DFT results

hexagonal HfCuGa in P6<sub>3</sub>mc, no. 186
functional: r2SCAN
net magnetization: 0.00 μB per atom

cubic ordered In<sub>0.25</sub>Al<sub>0.75</sub>As in P-43m, no. 215, substitutional Fe impurity at the Al site
functional: r2SCAN, against HSE06's band edges
defect acceptor level above the valence band edge: 1.02 eV
deepest defect level measured from the nearest band edge: 1.02 eV
defect emission peak energy: 1.01 eV
classical barrier for nonradiative carrier capture: 1.81 eV

Hf(CN2)2 in Pbcn, Sc on Hf's site
functional: the study of a defect (r2SCAN, along one configuration coordinate)
defect luminescence FWHM at 300 K: 0.56 eV
total Huang-Rhys (HR) factor of the defect centre: 8.9

(100)-oriented cubic double perovskite Ba<sub>2</sub>CaMoO<sub>6</sub> surface
functional: DD-RSH-CAM, as a correction to r2SCAN
remark: from the mean of two faces 1.0 eV apart; about 0.4 eV more on a face of like energy
E<sub>vac</sub> − E<sub>VBM</sub> (DD-RSH-CAM): 6.52 eV
EA (DD-RSH-CAM): 1.96 eV

orthorhombic MgB<sub>2</sub>C<sub>2</sub> in Pmmn, no. 59
functional: HSE06
computed E<sub>g</sub> (direct): 1.19 eV

(10-11)-oriented trigonal SrCd<sub>2</sub>As<sub>2</sub> surface in P-3m1, no. 164
functional: RPBE
adsorption energy of intact CO<sub>2</sub> (RPBE): -0.15 eV

tetragonal CaLa<sub>5</sub>S<sub>8</sub> in I-4, no. 82
functional: r2SCAN+rVV10
ρ<sub>calc</sub>: 5.01 g/cc
decomposition energy ΔE<sub>d</sub> (compound minus competing phases): 12 meV atom⁻¹
E<sub>coh</sub> per atom: 5.94 eV/atom
density of states at the Fermi level: 0.52 per eV per atom

Pt3Sn2 in P63/mmc
functional: r2SCAN
G-modulus: 31 GPa
elastic modulus: 87 GPa

tetragonal Fe<sub>3</sub>Pt<sub>4</sub>Ga in P4/mmm, no. 123, neutral vacancy on the Fe sublattice
functional: r2SCAN
change in net spin moment caused by a single vacancy: -3.06 μ_B

monoclinic Y<sub>2</sub>IrO<sub>6</sub> in P2<sub>1</sub>/c, no. 14, neutral vacancy on the O sublattice
functional: r2SCAN
change in net spin moment caused by a single vacancy: 2.59 μ_B

rhombohedral YNiAl<sub>4</sub>Ge<sub>2</sub> in R-3m, no. 166, pair: Al Ge
functional: PET-OMATPES, in a cluster expansion on structures that the potential relaxed and DFT didn't
remark: or higher
order–disorder T<sub>c</sub> (MLIP cluster expansion): 4000 K
complete disordering temperature (MLIP-based cluster expansion): 4000 K

tetragonal Cs<sub>2</sub>HgNiCl<sub>6</sub> in I4/mmm, no. 139
functional: HSE06
computed E<sub>g</sub> (direct): 1.85 eV
computed SOC-corrected band gap: 1.83 eV

(001)-oriented tetragonal Sc<sub>9</sub>As<sub>5</sub>O<sub>5</sub> surface in P4/n, no. 85
functional: r2SCAN
remark: on the O side of (001), next to Sc
activation barrier E<sub>a</sub> for NH<sub>3</sub>(ads) dissociation calculated with the r2SCAN functional: 1.06 eV
energy barrier for dissociating gaseous NH<sub>3</sub> on the surface (r²SCAN): 0.32 eV
r2SCAN dissociative adsorption energy of NH<sub>3</sub> (adjacent fragments): -2.18 eV
NH<sub>3</sub> dissociation TS energy (r2SCAN): 0.324 eV

In2Ge2Te in R-3m
functional: r2SCAN+rVV10
ρ<sub>calc</sub>: 5.45 g/cc
decomposition energy ΔE<sub>d</sub> (compound minus competing phases): 102 meV atom⁻¹
E<sub>coh</sub> per atom: 3.26 eV/atom
density of states at the Fermi level: 0.24 per eV per atom

Sr2Pt3 in Cmce, (131) surface
functional: r2SCAN
E<sub>vac</sub> − E<sub>F</sub>: 3.08 eV

triclinic Er<sub>4</sub>Zr<sub>3</sub>O<sub>12</sub> in P-1, no. 2, substitutional Nb impurity at the Zr site
functional: the study of a defect in HSE06 (with r2SCAN's lattice and size correction)
remark: 4f levels left out
HSE06 defect acceptor level above the VBM: 5.19 eV
min(E<sub>T</sub> − E<sub>V</sub>, E<sub>C</sub> − E<sub>T</sub>) for the deepest defect level in HSE06: 1.98 eV

(010)-oriented orthorhombic HfSb surface in Cmcm, no. 63
functional: the study of adsorption in HSE06+D4 (starting from r2SCAN's structures)
energy change on hydrogen adsorption using the HSE06 hybrid functional with Grimme's D4 dispersion: -1.30 eV

orthorhombic BiScSe<sub>3</sub> in Pnma, no. 62
functional: r2SCAN
ρ<sub>calc</sub>: 5.99 g/cc
decomposition energy ΔE<sub>d</sub> (compound minus competing phases): 16 meV atom⁻¹
E<sub>coh</sub> per atom: 3.96 eV/atom

MgZnTeSe in P3m1
functional: HSE06
ΔH<sub>f</sub>: -0.99 eV/atom

tetragonal Al<sub>2</sub>SiS in I-42d, no. 122
functional: HSE06+D3
computed E<sub>g</sub>: 1.68 eV

tetragonal BaZnBi<sub>2</sub> in I4/mmm, no. 139
functional: r2SCAN+rVV10
volume: 31.6 Å^3/atom

Fe3Ni4Ga in I4/mmm
functional: r2SCAN
compression modulus: 187 GPa

tetragonal Nb<sub>3</sub>B<sub>2</sub> in P4/mbm, no. 127
functional: r2SCAN+rVV10
Wulff shape elongation: 1
degree of flatness of the equilibrium particle shape: 1.04
percentage area of the main crystallographic form in the equilibrium habit: 34 %
average surface energy of the equilibrium crystal shape: 3.45 J/m²
5 nm particle formation energy: -0.389 eV/atom
particle sphericity from the Wulff construction: 0.97

(0001)-oriented hexagonal Y<sub>5</sub>Pb<sub>3</sub> surface in P6<sub>3</sub>/mcm, no. 193
functional: r2SCAN
surface formation energy: 0.97 J/m²